DFT results

Formula, Symmetry, Functional, Remark, Mixing enthalpy with respect to Fm-3m CsTlCl3 and Fm-3m RbTlCl3 [meV per atom]
CsRbTl2Cl6, F-43m, r2SCAN, doubtful: the cell and its end members may not have kept one structure, 0.169